Calculated properties

Crystal, Space group, Functional, Heat of formation [eV/atom]
spinel ZnCr2S4, Fd-3m, DFT-r2SCAN, -1.1
RbMo3Te3, "P63/m, #176", r2SCAN+rVV10, -0.6